{"formula": "gaseous RuF2(CO)4", "case": "name: tetracarbonyldifluororuthenium", "xc": "G0W0@ωB97X-D3(BJ)//ωB97X-D3(BJ)", "remark": "not checked against measurements", "BE of occupied level 1 (levels counted from the highest, degeneracies grouped) [eV]": 10.0, "BE of occupied level 2 (levels counted from the highest, degeneracies grouped) [eV]": 10.6, "BE of occupied level 3 (levels counted from the highest, degeneracies grouped) [eV]": 11.8, "BE of occupied level 4 (levels counted from the highest, degeneracies grouped) [eV]": 12.6, "BE of occupied level 5 (levels counted from the highest, degeneracies grouped) [eV]": 12.8, "BE of occupied level 6 (levels counted from the highest, degeneracies grouped) [eV]": 12.9}
{"formula": "gaseous Ru(O2CH)3", "case": "name: tris(formato)ruthenium", "xc": "G0W0@ωB97X-D3(BJ)//ωB97X-D3(BJ)", "remark": "not checked against measurements", "BE of occupied level 1 (levels counted from the highest, degeneracies grouped) [eV]": 9.6, "BE of occupied level 2 (levels counted from the highest, degeneracies grouped) [eV]": 10.0, "BE of occupied level 3 (levels counted from the highest, degeneracies grouped) [eV]": 10.3, "BE of occupied level 4 (levels counted from the highest, degeneracies grouped) [eV]": 11.6, "BE of occupied level 5 (levels counted from the highest, degeneracies grouped) [eV]": 12.0, "BE of occupied level 6 (levels counted from the highest, degeneracies grouped) [eV]": 12.1}